Simulation summary

At the r2SCAN on r2SCAN+rVV10 geometries level, one CO molecule in a-SiBCN containing 8 at.% H (Si<sub>28</sub>B<sub>24</sub>N<sub>54</sub>C<sub>8</sub>H<sub>10</sub> cell) (in the ring of 4 Si, 4 B, 2 C and 6 N atoms forming one cell's bottleneck, centered 1.84 Å from the closest atom of the undeformed glass, with a closest contact of 1.88 Å between O and H) (remark: not checked against measurements; the glass is a bond-switching model; for the intact gas, which may also react with the glass) shows a barrier to permeation (highest point of the easiest path through the glass, relative to the free gas) of 1.18 eV and a barrier to diffusion (highest point of the easiest path through the glass, relative to the lowest site) of 1.35 eV.
According to rev-vdW-DF2 on r2SCAN+rVV10 geometries, one HF molecule in a-SiOC (9 at.% C, H-free, Si<sub>42</sub>C<sub>10</sub>O<sub>64</sub> supercell) (at the migration bottleneck of one glass model, inside a ring with 13 Si, 1 C and 12 O members, centred 2.87 Å from the nearest atom before gas insertion, tightest contact 2.29 Å from guest H to host O) (remark: not checked against measurements; the glass is a bond-switching model; for the intact gas, which may also react with the glass; a lower path may be missing) has a barrier to permeation (highest point of the easiest path through the glass, relative to the free gas) of -0.19 eV and a barrier to diffusion (highest point of the easiest path through the glass, relative to the lowest site) of 0.29 eV.
At the r2SCAN+rVV10 level, one CH4 molecule in borophosphosilicate glass (BPSG) with 3 B and 2 P atoms per 14 Si atoms (Si<sub>28</sub>B<sub>6</sub>P<sub>4</sub>O<sub>75</sub> cell) (at the bottleneck in one glass model, encircled by 5 Si, 1 B, 1 P and 7 O atoms, centred 1.93 Å from the closest atom of the undistorted host, tightest contact 2.10 Å from guest H to host O) (remark: not checked against measurements; the glass is a bond-switching model) shows a barrier to permeation (highest point of the easiest path through the glass, relative to the free gas) of 1.26 eV, a barrier to diffusion (highest point of the easiest path through the glass, relative to the lowest site) of 1.49 eV and a zero-point correction to the barrier to permeation of 0.14 eV.
According to r2SCAN+rVV10, one triplet O2 molecule in glassy SiO<sub>2</sub> of low density (at one supercell's bottleneck, with a closest O–O contact of 3.12 Å and its centre 3.15 Å from the nearest atom of the empty host) (remark: not checked against measurements; the glass is a bond-switching model; the search can miss sites where the gas takes an electron or reacts; the top is approximate, as no saddle converged) has a barrier to permeation (highest point of the easiest path through the glass, relative to the free gas) of -0.18 eV, a barrier to diffusion (highest point of the easiest path through the glass, relative to the lowest site) of 0.06 eV and a zero-point correction to the barrier to permeation of 0.01 eV.
At the r2SCAN+rVV10 level, one H2 molecule in non-crystalline sp² BN (passing through a ring of 7 B and 7 N at one periodic cell's bottleneck, centred 2 Å from the nearest atom of the undisturbed structure, closest contact 1.93 Å between H of the gas and N of the glass) (remark: not checked against measurements; the glass is a bond-switching model; for the intact gas, which may also react with the glass) shows a barrier to permeation (highest point of the easiest path through the glass, relative to the free gas) of 1.51 eV, a barrier to diffusion (highest point of the easiest path through the glass, relative to the lowest site) of 1.70 eV and a zero-point correction to the barrier to permeation of 0.18 eV.
At the r2SCAN+rVV10 level, one Kr atom in a-SiO<sub>2</sub> with OH:Si = 1:6 (Si<sub>36</sub>O<sub>75</sub>H<sub>6</sub> cell) (passing through a ring of 12 Si and 12 O at one periodic cell's bottleneck, centred 2.28 Å from the nearest atom of the undisturbed structure, closest contact 2.83 Å between Kr of the gas and O of the glass) (remark: not checked against measurements; the glass is a bond-switching model) shows a barrier to permeation (highest point of the easiest path through the glass, relative to the free gas) of 0.63 eV, a barrier to diffusion (highest point of the easiest path through the glass, relative to the lowest site) of 1.00 eV and a zero-point correction to the barrier to permeation of 0.02 eV.
At the r2SCAN on r2SCAN+rVV10 geometries level, one HCl molecule in porous OSG (SiCOH) with CH3/Si = 2/3 (Si<sub>27</sub>C<sub>18</sub>O<sub>45</sub>H<sub>54</sub> cell) (at one supercell's bottleneck, with a closest H–H contact of 2.10 Å and its centre 3.06 Å from the nearest atom of the empty host) (remark: not checked against measurements; the glass is a bond-switching model; a lower path may be missing; the top is approximate, as no saddle converged) shows a barrier to permeation (highest point of the easiest path through the glass, relative to the free gas) of -0.10 eV and a barrier to diffusion (highest point of the easiest path through the glass, relative to the lowest site) of 0.17 eV.
At the rev-vdW-DF2 on r2SCAN+rVV10 geometries level, one Kr atom in non-crystalline HfSiO<sub>4</sub> (at the migration bottleneck of one glass model, inside a ring with 1 Hf, 5 Si and 6 O members, centred 1.86 Å from the nearest atom before gas insertion, tightest contact 2.58 Å from guest Kr to host O) (remark: not checked against measurements; a learned potential made the glass) shows a barrier to permeation (highest point of the easiest path through the glass, relative to the free gas) of 3.03 eV and a barrier to diffusion (highest point of the easiest path through the glass, relative to the lowest site) of 2.73 eV.
According to r2SCAN on r2SCAN+rVV10 geometries, one H2 molecule in amorphous TiSi2O6 (remark: not checked against measurements; a learned potential made the glass) has a barrier to permeation (highest point of the easiest path through the glass, relative to the free gas, median over 5 cells) of 0.44 eV.
At the rev-vdW-DF2 on r2SCAN+rVV10 geometries level, one CO2 molecule in a-SiCN:H (21 at.% H, Si<sub>46</sub>N<sub>32</sub>C<sub>26</sub>H<sub>28</sub>) (at the bottleneck of one simulation cell, centered 1.41 Å from the nearest atom of the unperturbed glass, shortest guest–host contact C···H 1.91 Å) (remark: not checked against measurements; the glass is a bond-switching model; for the intact gas, which may also react with the glass; the gas reacts beyond the saddle) shows a barrier to permeation (highest point of the easiest path through the glass, relative to the free gas) of 2.38 eV and a barrier to diffusion (highest point of the easiest path through the glass, relative to the lowest site) of 1.79 eV.
At the PBE0-D3(BJ) on r2SCAN+rVV10 geometries level, one CH4 molecule in organosilicate glass (SiCOH) with CH2 as a quarter of its bridges (modelled as Si32C16O48H32) (at one cell's bottleneck, in a ring of 11 Si, 5 C and 6 O atoms, centred 1.43 Å from the nearest atom of the undisturbed glass, closest contact H to H 1.79 Å) (remark: not checked against measurements; the glass is a bond-switching model) shows a barrier to permeation (highest point of the easiest path through the glass, relative to the free gas) of 1.29 eV and a barrier to diffusion (highest point of the easiest path through the glass, relative to the lowest site) of 1.64 eV.
According to r2SCAN+rVV10, one HF molecule in non-crystalline Si<sub>4</sub>O<sub>5</sub>N<sub>2</sub> (at the migration bottleneck of one glass model, inside a ring with 8 Si, 3 N and 5 O members, centred 1.91 Å from the nearest atom before gas insertion, tightest contact 1.80 Å from guest H to host O) (remark: not checked against measurements; a learned potential made the glass; for the intact gas, which may also react with the glass) has a barrier to permeation (highest point of the easiest path through the glass, relative to the free gas) of 0.57 eV, a barrier to diffusion (highest point of the easiest path through the glass, relative to the lowest site) of 1.11 eV and a zero-point correction to the barrier to permeation of 0.08 eV.
At the r2SCAN+rVV10 level, one He atom in non-crystalline ZrO<sub>2</sub> (passing through a ring of 4 Zr and 4 O at one periodic cell's bottleneck, centred 1.55 Å from the nearest atom of the undisturbed structure, closest contact 2.03 Å between He of the gas and O of the glass) (remark: not checked against measurements; a learned potential made the glass; bonds of the glass change) shows a barrier to permeation (highest point of the easiest path through the glass, relative to the free gas) of 1.77 eV, a barrier to diffusion (highest point of the easiest path through the glass, relative to the lowest site) of 1.44 eV and a zero-point correction to the barrier to permeation of 0.07 eV.
At the rev-vdW-DF2 on r2SCAN+rVV10 geometries level, one triplet O2 molecule in non-crystalline Al<sub>2</sub>SiO<sub>5</sub> (bottleneck of one supercell, Al4Si2O6 ring, centered 1.77 Å from the nearest atom of the pristine host, shortest guest–host distance 2.41 Å for O···O) (remark: not checked against measurements; a learned potential made the glass; the search can miss sites where the gas takes an electron or reacts) shows a barrier to permeation (highest point of the easiest path through the glass, relative to the free gas) of 1.80 eV and a barrier to diffusion (highest point of the easiest path through the glass, relative to the lowest site) of 1.66 eV.
At the rev-vdW-DF2 on r2SCAN+rVV10 geometries level, one triplet O2 molecule in phosphosilicate glass with one P to eight Si (modelled as Si32P4O74) (at one cell's bottleneck, in a ring of 6 Si, 1 P and 7 O atoms, centred 1.99 Å from the nearest atom of the undisturbed glass, closest contact O to O 2.48 Å) (remark: not checked against measurements; the glass is a bond-switching model; the search can miss sites where the gas takes an electron or reacts) shows a barrier to permeation (highest point of the easiest path through the glass, relative to the free gas) of 0.90 eV and a barrier to diffusion (highest point of the easiest path through the glass, relative to the lowest site) of 1.16 eV.
At the r2SCAN+rVV10 level, one H2O molecule in non-crystalline TiO<sub>2</sub> (at the bottleneck of one simulation cell, centered 1.88 Å from the nearest atom of the unperturbed glass, shortest guest–host contact H···O 1.32 Å) (remark: not checked against measurements; a learned potential made the glass; for the intact gas, which may also react with the glass; the gas reacts beyond the saddle; a lower path may be missing) shows a barrier to permeation (highest point of the easiest path through the glass, relative to the free gas) of 1.31 eV, a barrier to diffusion (highest point of the easiest path through the glass, relative to the lowest site) of 2.13 eV and a zero-point correction to the barrier to permeation of 0.08 eV.
According to rev-vdW-DF2 on r2SCAN+rVV10 geometries, one He atom in a-C:H with 36 at.% H (modeled as C<sub>96</sub>H<sub>54</sub>) (bottleneck site of one cell, centred 1.66 Å from the nearest atom of the original gas-free glass, encircled by 23 C ring atoms, nearest contact helium to hydrogen at 1.74 Å) (remark: not checked against measurements; the glass is a bond-switching model) has a barrier to permeation (highest point of the easiest path through the glass, relative to the free gas) of 0.56 eV and a barrier to diffusion (highest point of the easiest path through the glass, relative to the lowest site) of 0.55 eV.
According to r2SCAN+rVV10, one H2O molecule in a-SiOCN containing 11 at.% H (Si<sub>40</sub>O<sub>40</sub>N<sub>18</sub>C<sub>10</sub>H<sub>14</sub> cell) (at the migration bottleneck of one glass model, inside a ring with 7 Si, 2 N and 5 O members, centred 1.33 Å from the nearest atom before gas insertion, tightest contact 1.40 Å from guest H to host O) (remark: not checked against measurements; the glass is a bond-switching model; for the intact gas, which may also react with the glass) has a barrier to permeation (highest point of the easiest path through the glass, relative to the free gas) of 0.62 eV, a barrier to diffusion (highest point of the easiest path through the glass, relative to the lowest site) of 1.26 eV and a zero-point correction to the barrier to permeation of 0.14 eV.
At the r2SCAN+rVV10 level, one Ar atom in organosilicate glass (SiCOH) with one methyl group to each Si (modelled as Si22C22O33H66) (at one cell's bottleneck, centred 1.81 Å from the nearest atom of the undisturbed glass, closest contact Ar to H 2.67 Å) (remark: not checked against measurements; the glass is a bond-switching model; the top is approximate, as no saddle converged) shows a barrier to permeation (highest point of the easiest path through the glass, relative to the free gas) of 0.21 eV, a barrier to diffusion (highest point of the easiest path through the glass, relative to the lowest site) of 0.42 eV and a zero-point correction to the barrier to permeation of 0.01 eV.
At the PBE0-D3(BJ) on r2SCAN+rVV10 geometries level, one triplet O2 molecule in a-SiN:H ([H] = 20 at.%, cell composition Si<sub>44</sub>N<sub>62</sub>H<sub>26</sub>) (bottleneck in one glass cell, ring composition 7 Si + 7 N, center-to-nearest-atom distance 1.27 Å in the unperturbed host, shortest contact r(O···H) = 1.76 Å) (remark: not checked against measurements; the glass is a bond-switching model; the search can miss sites where the gas takes an electron or reacts; for the intact gas, which may also react with the glass; the gas is partly an ion, which semilocal DFT favours; some of the gas's spin passes to the glass) shows a barrier to permeation (highest point of the easiest path through the glass, relative to the free gas) of 4.15 eV and a barrier to diffusion (highest point of the easiest path through the glass, relative to the lowest site) of 3.87 eV.
According to r2SCAN+rVV10, one He atom in amorphous carbon-doped silicon oxide (SiCOH) with a methyl/Si molar ratio of one third (represented by Si<sub>30</sub>C<sub>10</sub>O<sub>55</sub>H<sub>30</sub>) (at the bottleneck of one simulation cell, centered 1.97 Å from the nearest atom of the unperturbed glass, shortest guest–host contact He···H 2.14 Å) (remark: not checked against measurements; the glass is a bond-switching model; what the saddle joins is unconfirmed; the top is approximate, as no saddle converged) has a barrier to permeation (highest point of the easiest path through the glass, relative to the free gas) of 0.11 eV, a barrier to diffusion (highest point of the easiest path through the glass, relative to the lowest site) of 0.15 eV and a zero-point correction to the barrier to permeation of 0.03 eV.
According to rev-vdW-DF2 on r2SCAN+rVV10 geometries, one CO molecule in amorphous hydrogenated silicon carbide (a-SiC:H) containing 42 at.% hydrogen (Si<sub>40</sub>C<sub>44</sub>H<sub>60</sub> model) (at the bottleneck of one simulation cell, centered 1.62 Å from the nearest atom of the unperturbed glass, shortest guest–host contact O···H 2.02 Å) (remark: not checked against measurements; the glass is a bond-switching model; for the intact gas, which may also react with the glass) has a barrier to permeation (highest point of the easiest path through the glass, relative to the free gas) of 1.08 eV and a barrier to diffusion (highest point of the easiest path through the glass, relative to the lowest site) of 1.11 eV.
According to PBE0-D3(BJ) on r2SCAN+rVV10 geometries, one CH4 molecule in hydrogenated amorphous silicon carbonitride (SiCN:H) with 39% H (modelled as Si36N22C28H54) (remark: not checked against measurements; the glass is a bond-switching model; in some cells one of the path's saddles is unconfirmed, so the barrier may be too low) has a barrier to permeation (highest point of the easiest path through the glass, relative to the free gas, median over 5 cells) of 0.59 eV and a barrier to diffusion (highest point of the easiest path through the glass, relative to the lowest site, median over 5 cells) of 0.81 eV.
At the PBE0-D3(BJ) on r2SCAN+rVV10 geometries level, one H2 molecule in non-crystalline Al<sub>2</sub>O<sub>3</sub> (passing through a ring of 5 Al and 5 O at one periodic cell's bottleneck, centred 1.77 Å from the nearest atom of the undisturbed structure, closest contact 1.76 Å between H of the gas and O of the glass) (remark: not checked against measurements; a learned potential made the glass) shows a barrier to permeation (highest point of the easiest path through the glass, relative to the free gas) of 1.35 eV and a barrier to diffusion (highest point of the easiest path through the glass, relative to the lowest site) of 1.46 eV.